BaInGe (space group P3m1) was studied in r²SCAN, where its hyperbolic window width equals 0.00 eV and its mean imaginary part of the interband dielectric function from 800 to 2500 nm equals 6.4.

intermetallic ScPd6Zn5 (space group Cmmm, #65) was studied in r²SCAN, where its hyperbolic window width equals 0.00 eV and its mean imaginary part of the interband dielectric function from 800 to 2500 nm equals 29.

Within r²SCAN, intermetallic La3Ni2Au4 (space group C2/m, #12) is found to have a hyperbolic window width of 0.00 eV and a mean imaginary part of the interband dielectric function from 800 to 2500 nm of 32.

intermetallic Mg4Pd5Sn6 (space group R3m, #160) was studied in r²SCAN, where its hyperbolic window width equals 0.00 eV and its mean imaginary part of the interband dielectric function from 800 to 2500 nm equals 27.

CaCu4Si2 (space group Cmmm) was studied in r²SCAN, where its hyperbolic window width equals 0.00 eV and its mean imaginary part of the interband dielectric function from 800 to 2500 nm equals 18.

the hafnium niobium nitride HfNbN (space group P3m1, #156) was studied in r²SCAN, where its hyperbolic window width equals 0.00 eV and its mean imaginary part of the interband dielectric function from 800 to 2500 nm equals 37.

Within r²SCAN, intermetallic MnPt5Bi (space group P4/mmm, #123) is found to have a hyperbolic window width of 0.00 eV and a mean imaginary part of the interband dielectric function from 800 to 2500 nm of 52.

Within r²SCAN, Ca5LaGa6 (space group Cmmm) is found to have a hyperbolic window width of 0.00 eV and a mean imaginary part of the interband dielectric function from 800 to 2500 nm of 28.